DFT results

[r2SCAN meta-GGA] D03 CoFe3: electrons per atom (filled shells, Fe 3d) = 6.8, band centre from the Fermi level (filled shells, Fe 3d) = -2.49 eV, electrons per atom (filled shells, Co 3d) = 7.8, band centre from the Fermi level (filled shells, Co 3d) = -2.64 eV